At the M08-SO level, ordered Hg0.5Cd0.5S0.5Te0.5 (R3m) (-1% biaxial strain parallel to (0001)) shows a calculated band gap of 1.5 eV. At the PBEsol+DMFT level, Zn2V3MnO8 (R-3m) (-0.75% biaxial strain parallel to (0001)) shows a calculated band gap of 0.0 eV. At the HSE level, ordered Sc0.5Ga0.5N (P-3m1) shows a calculated band gap of 1.6 eV. According to PBEsol+DMFT, TaV2C2 (R-3m) (+0.8% biaxial strain in the (11-20) plane) has a calculated band gap of 0.0 eV.